DFT results

[transition-state theory on r2SCAN+rVV10] bare Ru(0001), reaction Ru(acac)2(CO)2 → Ru(acac)(CO)2* + acac* (Ru(acac)2(CO)2 = bis(acetylacetonato)dicarbonylruthenium), 1.57 nm² cell, gas at 10 Pa (remark: this method missed its lab check on sticking probabilities; a higher saddle may lie on the way; crowded by its periodic images; the adsorbed molecule has a nearly broken bond; the product can fall back, so it assumes a further step that takes 1 s; with estimated vibrations): base-10 logarithm of the per-site net rate in s⁻¹ at 150 °C, assuming no competing reactions = 1.3, base-10 logarithm of the per-site net rate in s⁻¹ at 250 °C, assuming no competing reactions = 1.3, base-10 logarithm of the per-site net rate in s⁻¹ at 350 °C, assuming no competing reactions = 1.3, base-10 logarithm of the per-site net rate in s⁻¹ at 450 °C, assuming no competing reactions = 1.3
[transition-state theory on HSE06-D3(BJ)//r2SCAN+rVV10] methylated a-SiO2 slab modeling SiOCH, bearing 2.8 Si-CH3 groups and 1.4 OH groups per nm², reaction O-H* + Ru(tmm)(CO)3 → O-Ru(CO)3(tmm·H)* (Ru(tmm)(CO)3 = tricarbonyl(trimethylenemethane)ruthenium) at a full inhibitor layer of HCOOH (bound by HCOOH + OH* → CHO2* + H2O; 1.4 per nm²), less one molecule per cell,, 1.45 nm² supercell, gas pressure 10 Pa (remark: not checked against measurements; one patch of a glass that a learned potential made; the product can fall back, so it assumes a further step that takes 1 s; the slab may have a lower form; with estimated vibrations): base-10 logarithm of the per-site net rate in s⁻¹ at 150 °C, assuming no competing reactions = -28.8, base-10 logarithm of the per-site net rate in s⁻¹ at 250 °C, assuming no competing reactions = -25.9, base-10 logarithm of the per-site net rate in s⁻¹ at 350 °C, assuming no competing reactions = -24.0
[transition-state theory on optB88-vdW//r2SCAN+rVV10] amorphous Al2O3 with 7.2 OH/nm², reaction Mo(C6H6)2 → Mo(C6H6)* + C6H6 at a full inhibitor layer of acetylacetone (enol) (bound by Hacac + OH* → C5H7O2* + H2O; 3.6 per nm²), 1.11 nm² supercell, gas pressure 10 Pa (remark: not checked against measurements; a higher saddle may lie on the way; a structure isn't fully relaxed; from a constrained structure, not a true saddle; one patch of a glass that a learned potential made; the slab has a lower form; with estimated vibrations): base-10 logarithm of the per-site net rate in s⁻¹ at 150 °C, assuming no competing reactions = -43.1, base-10 logarithm of the per-site net rate in s⁻¹ at 250 °C, assuming no competing reactions = -34.7, base-10 logarithm of the per-site net rate in s⁻¹ at 350 °C, assuming no competing reactions = -29.0
[transition-state theory on r2SCAN+rVV10] bare W(110), reaction EtI → C2H4* + I* + H* (in which further bonds part too; EtI = iodoethane), 1.13 nm² cell, gas at 10 Pa (remark: this method missed its lab check on sticking probabilities; a structure isn't fully relaxed; other bonds change too): base-10 logarithm of the per-site net rate in s⁻¹ at 150 °C, assuming no competing reactions = 4.3, base-10 logarithm of the per-site net rate in s⁻¹ at 250 °C, assuming no competing reactions = 4.3, base-10 logarithm of the per-site net rate in s⁻¹ at 350 °C, assuming no competing reactions = 4.2, base-10 logarithm of the per-site net rate in s⁻¹ at 450 °C, assuming no competing reactions = 4.2
[transition-state theory on ωB97M-V//r2SCAN+rVV10] β-Si3N4(0001) surface terminated with 6.0 Si-H and 6.0 NH groups per nm², reaction Si-H* + BuSH → Si-SBu* + H2 (BuSH = butanethiol), 1.50 nm² supercell, gas pressure 10 Pa (remark: r2SCAN+rVV10 missed its lab check on sticking probabilities): base-10 logarithm of the per-site net rate in s⁻¹ at 150 °C, assuming no competing reactions = -21.2, base-10 logarithm of the per-site net rate in s⁻¹ at 250 °C, assuming no competing reactions = -17.3, base-10 logarithm of the per-site net rate in s⁻¹ at 350 °C, assuming no competing reactions = -14.6, base-10 logarithm of the per-site net rate in s⁻¹ at 450 °C, assuming no competing reactions = -12.7